| crystal | case | method | remark | result |
|---|---|---|---|---|
| amorphous SiO2 with 4.1 Si-CH3 groups/nm² | C atom (in C11H20O2; bonded to 2 C and O) of reacted 2,2,6,6-tetramethyl-3,5-heptanedione (enol) (turned into C12H23O2 (with CH3 from the slab, on Si)), surface concentration Γ = 0.34 nm⁻² | PBEsol ΔSCF on r²SCAN+rVV10 geometries | not checked against measurements; one small patch, and a learned potential made the glass; other products may be lower | core-level C 1s binding-energy shift (relative to C bonded to O and 2 C in gaseous Hthd, 1.32, 1.37 and 1.51 Å from its heavy neighbours) -1.65 eV |
| hydroxylated (-111) face of monoclinic-phase HfO2 bearing 2.3 terminal and 2.3 bridging OH groups per square nanometer | C atom (in C8H13HfO; bonded to 3 H and Hf, and to Hf of the surface) of the adsorbed product of the step O-H* + Hf(MeCp)2Me(OMe) → O-Hf(MeCp)Me(OMe)* + MeCpH, surface concentration Γ = 0.76 nm⁻² | HSE06 ΔSCF on r²SCAN+rVV10 geometries | not checked against measurements; the product may have lower forms | core-level C 1s binding-energy shift (relative to C bonded to 3 H and Hf in gaseous Hf(MeCp)2Me(OMe)) 0.22 eV |
| bare Si(100) slab with p(2×2) dimer buckling | C atom (bonded to H and 2 C, and to Si of the surface; one of 2 alike) of intact adsorbed pyrrole, surface concentration Γ = 0.85 nm⁻² | HSE06 ΔSCF on r²SCAN+rVV10 geometries | not checked against measurements | core-level C 1s binding-energy shift (relative to C bonded to H and 2 C in gaseous pyrrole) -0.80 eV |
| clean Ru(0001) surface | C atom (in CH3; bonded to 3 H, and to 3 Ru of the surface) of reacted SiMe3(OEt) (split into C4H11OSi (on Ru) and CH3 (on Ru)), surface concentration Γ = 0.99 nm⁻² | r²SCAN ΔSCF on r²SCAN+rVV10 geometries | not checked against measurements; other products may be lower | core-level C 1s binding-energy shift (relative to C bonded to 3 H and Si in gaseous SiMe3(OEt), after adding the adsorbate-free surface's work function) -0.60 eV; initial-state part of the C 1s shift (relative to C bonded to 3 H and Si in gaseous SiMe3(OEt), after adding the adsorbate-free surface's work function) 2.74 eV; final-state (screening) part of the C 1s shift (relative to C bonded to 3 H and Si in gaseous SiMe3(OEt), after adding the adsorbate-free surface's work function) -3.34 eV |
| clean Mo(110) surface | C atom (bonded to H, 2 C and Ru; one of 4 alike) of intact adsorbed Ru(EtCp)2, surface concentration Γ = 0.89 nm⁻² | RPBE ΔSCF on r²SCAN+rVV10 geometries | not checked against measurements; partly dissociated, with a bond stretched by over 18% | C 1s XPS chemical shift vs. C bonded to H, 2 C and Ru in the free Ru(EtCp)2 molecule (non-hydrogen neighbours at 1.43, 1.43 and 2.18 Å), after addition of the work function of the adsorbate-free surface -0.84 eV |